{"compound": "Cs2BiInBr6", "space_group": "R-3, no. 148", "method": "r2SCAN+rVV10", "ρ [g/cc]": 4.51, "energy above the convex hull of competing phases [meV atom⁻¹]": 66, "E_coh [eV per atom]": 2.90}